Q: What does ωB97X-D3(BJ) give for the protonolysis reaction TaClF4(g) + HCl(g) → TaCl2F3(g) + HF(g)?
A: The Ta-Cl distance (new bond in the first product) is 2.27 Å, the Ta-Cl Mayer bond order (new bond in the first product) is 1.20, the Hirshfeld charge on the Ta in the first product is 0.83 e, the H-F distance (new bond in the second product) is 0.93 Å and the H-F Mayer bond order (new bond in the second product) is 0.97.